Calculated properties

## Ga on Hf's site near the interface of amorphous HfO2 on amorphous InGaZnO4, 0.6 Å into the amorphous HfO2 from interface 2, at a site bonded to 8 O
HSE06 results
remark: one site in one model; this method missed its lab check
isotropic HFCC (17O) of the atom with the largest spin population, charge state 0: -74.3 MHz

## interstitial O near the interface of amorphous Al2O3 on amorphous InGaZnO4, 5.0 Å into the amorphous Al2O3 from interface 2, bonded to 1 O at charge +2, bonded to 3 Al at charge -2
HSE06 results
remark: one site in one model; its depth differs with its charge; this method missed its lab check
isotropic HFCC (17O) of the atom with the largest spin population, charge state -1: -71.3 MHz

## interstitial O near the interface of amorphous Al2O3 on amorphous In3GaZn2O8, 1.4 Å into the amorphous Al2O3 from interface 2, bonded to 1 Al + 2 O at charge +2, bonded to 3 Al + 1 In at charge -2
HSE06 results
remark: one site in one model; this method missed its lab check
isotropic HFCC (17O) of the atom with the largest spin population, charge state +1: -53.3 MHz

## V_O–Cl complex near the o-Hf0.5Zr0.5O2(100)/a-Al2O3 interface, within non-crystalline Al2O3, 0.0 Å from interface no. 1
HSE06 results
remark: one site in one model; this method missed its lab check
isotropic HFCC (17O) of the atom with the largest spin population, charge state +2: -50.9 MHz